Computed values

| Formula | Space group | Functional | Remark | Formation energy [eV/atom] |
|---|---|---|---|---|
| AlIn5N6 | P31m | DFT-r2SCAN | doubtful: it includes the strain energy of another functional's geometry | -0.4 |